According to hybrid DFT (HSE06), tetragonal CaCu2O4 [I4_1/a, #88] has a calculated widest gap near the Fermi level of 2.034 eV and a calculated gap between filled and empty levels of 2.034 eV.

At the optB88-vdW level, a neutral vacant Ti site (Va_Ti) (site 4 of 5) in monoclinic Ti5V3C4 [Cm, #8] (cell size N_atoms = 36) shows a density of states within about 0.4 eV of the Fermi level of 0.818 states/eV per atom.

At the hybrid DFT (HSE06) level, neutral vanadium on the Si site (next to 8 Mo and 2 Si) in monoclinic TaVMo8Si6 [C2, #5] (cell size N_atoms = 32) shows a density of states within about 0.4 eV of the Fermi level of 0.519 states/eV per atom.

According to DFT (LDA), a neutral Al-on-As antisite (site 3 of 6) in In4Al3PAs6 [R3m] (42-atom cell) (remark: doubtful: the moment doesn't fit the electron count, so bands are partly filled on this k-mesh) has a net spin moment of the cell of 0.549 μB and a largest spin moment on one atom of 0.146 μB.

According to HISS, the (11-20) surface of Nb4B2SnGe [P-6m2] (4.9 Å film) (remark: doubtful) has a density of states within about 0.2 eV of the Fermi level of 0.276 states/eV per atom.

At the rVV10 level, rhombohedral U2S3OCl4 [R3m, #160] shows a volume of 25.8 Å³/atom.

At the r²SCAN+rVV10 level, Cl on the Se site (Cl_Se) in monoclinic Ag2HgSnS2Se2 [C2, #5] (1 in every 8 substituted) (remark: doubtful: it includes the strain energy of another functional's geometry) shows a substitution energy of -0.03 eV.

At the r²SCAN+D3(BJ) level, N on the O site (N_O) (site 2 of 2) in orthorhombic LuH2O2Cl [Pnma, #62] (6.25% N doping) shows a net spin moment of the cell of 1 μB.

At the DFT (PBEsol) level, the (001) surface of Ca4IrZn [C2/c] (8.2 Å film) shows a density of states within about 0.2 eV of the Fermi level of 0.879 states/eV per atom.

At the hybrid DFT (HSE06) level, orthorhombic Hf3ZrN4O2 [Amm2, #38] shows an energy of formation of -2.40 eV/atom.

According to r²SCAN+SOC, the (11-20) surface of Ca4La [R-3m] (5.7 Å film) has a density of states within about 0.2 eV of the Fermi level of 1.386 states/eV per atom.

According to HSEsol, a sheet of HfNbSnS6 [P312] (2 layers) (remark: doubtful: the k-mesh, or the interpolation on it, may be too coarse) has a work function of 5.87 eV.